DFT results

Sn2S2SeTe (space group P3m1, no. 156), [1-100] axis strained by +1%, remaining dimensions unchanged by MS0 => density of states within about 0.2 eV of the Fermi energy 0.186 states/eV per atom
ordered Sn0.5Ge0.5Pb3 (space group P3m1, no. 156) by r²SCAN+SOC => density of states within about 0.2 eV of the Fermi energy 0.248 states/eV per atom